DFT results

film of Hf0.5Zr0.5O2 on SiO2-covered Si(001), Zr atom (bonded to 6 O at 2.03 to 2.28 Å and 1 H at 2.05 Å; bonded to the added H; 5.0 Å into the amorphous Hf0.5Zr0.5O2 from the SiO2/Hf0.5Zr0.5O2 interface nearest the channel's upper face) at interstitial H (charge -1; 4.7 Å into the amorphous Hf0.5Zr0.5O2 from the SiO2/Hf0.5Zr0.5O2 interface nearest the channel's lower face) in a stack by PBEsol ΔSCF on HSE06 geometries (remark: atoms' shifts narrowly missed their lab check; one small model of the interface; a final state kept from drawing electrons into an empty level) → Zr 3d XPS peak shift toward higher binding energy from the average position inside the amorphous Hf0.5Zr0.5O2 before the defect is introduced -0.35 eV, initial-state term of the Zr 3d XPS chemical shift, measured from the mean peak position within the amorphous Hf0.5Zr0.5O2 layer of the model without the defect -0.24 eV, screening contribution to the Zr 3d binding-energy shift with respect to the average inside the a-Hf0.5Zr0.5O2 without the defect -0.11 eV
amorphous ZrO2 on amorphous Al2O3, Zr atom (bonded to 5 O at 2.01 to 2.19 Å and 1 Al at 3.15 Å; 2.1 Å from the defect's centre; 1.0 Å into the amorphous ZrO2 from the interface) at an O vacancy (charge 0; 0.1 Å into the amorphous Al2O3 from the interface) in a stack by PBEsol ΔSCF on HSE06 geometries (remark: atoms' shifts narrowly missed their lab check; one small model of the interface) → Zr 3d XPS peak shift toward higher binding energy from the average position inside the amorphous ZrO2 before the defect is introduced -0.48 eV, initial-state term of the Zr 3d XPS chemical shift, measured from the mean peak position within the amorphous ZrO2 layer of the model without the defect -0.16 eV, screening contribution to the Zr 3d binding-energy shift with respect to the average inside the a-ZrO2 without the defect -0.32 eV